First-principles data

Calculations on a neutral As vacancy (site 6 of 6) in In6GaPAs6 [Imm2] (28-atom cell) with DFT (r2SCAN) yield a calculated maximum gap around the Fermi energy of 0.288 eV and a calculated occupied-unoccupied gap of 0.000 eV. With hybrid DFT (HSE06), we obtain for orthorhombic KAgCO3 (potassium silver carbonate) [Pcca] a calculated maximum gap around the Fermi energy of 3.800 eV and a calculated occupied-unoccupied gap of 3.800 eV. Calculations on a neutral carbon-on-nitrogen antisite defect (C_N) in tetragonal C4HgN4Rb2 [I4_1/amd] (44-atom cell) with hybrid DFT (HSE06) yield a calculated maximum gap around the Fermi energy of 4.327 eV, a calculated occupied-unoccupied gap of 2.156 eV, a total spin magnetic moment of the cell of 1 Bohr magnetons and a maximum spin magnetic moment on a single atom of 0.191 Bohr magnetons. With PBE0, we obtain for zinc-site platinum (Pt_Zn) in sphalerite (zinc sulfide) (1 in 16) (remark: doubtful: the run may have ended in a false, metastable or unconverged electronic or spin state) a calculated maximum gap around the Fermi energy of 1.582 eV and a calculated occupied-unoccupied gap of 0.000 eV. When undoped ZnS (sphalerite, F-43m) is measured, the band gap is 3.6 eV. With hybrid DFT (HSE06), we obtain for Sr substituting for Ba in Ba2ThAg2Se5 [C2/m] (1 in 6) a calculated maximum gap around the Fermi energy of 1.801 eV and a calculated occupied-unoccupied gap of 1.801 eV. Calculations on a neutral F vacancy in Ag6Mo2O7F3Cl [P3m1] (38-atom cell) with DFT (LDA) yield a calculated maximum gap around the Fermi energy of 1.193 eV and a calculated occupied-unoccupied gap of 0.000 eV. Calculations on orthorhombic Cu2S3Si [Cmc2_1] with hybrid DFT (HSE06) yield a calculated maximum gap around the Fermi energy of 2.386 eV and a calculated occupied-unoccupied gap of 2.386 eV. When Cu2S3Si (phase not stated) is measured, the band gap is 2.56 eV. With DFT (r2SCAN), we obtain for As substituting for Se in YSeF [P63/mmc] (1 in 8) (remark: doubtful: the moment doesn't fit the electron count, so bands are partly filled on this k-mesh) a calculated maximum gap around the Fermi energy of 1.442 eV and a calculated occupied-unoccupied gap of 0.000 eV.